Computed values

* low-density amorphous InGaZnO₄ (4.75 g/cm³), O atom (neighbours Ga at 1.83 Å (which has 4 O), Zn at 1.94 Å (4 O), In at 2.08 Å (4 O)), defect-free, quenched sample 4, 1 eV broadening, energy scale calibrated to ZnO's measured peak: LAK with a full core hole on r²SCAN geometries (remark: such values missed their lab check; a learned potential made the glass) leading-edge position of the O K-edge XAS at σ_abs = 0.25 Mb 531.80 eV, centroid energy of the O K-edge absorption spectrum between 528 and 548 eV 538.64 eV, oxygen K-edge absorption peak energy (1st of 4 peaks) 533.2 eV, O K-edge XAS peak position (peak 2 of 4) 535.5 eV, O K-edge XAS peak energy E_peak (3rd of 4) 538.7 eV, position of the 4th of 4 absorption peaks at the O K edge 544.5 eV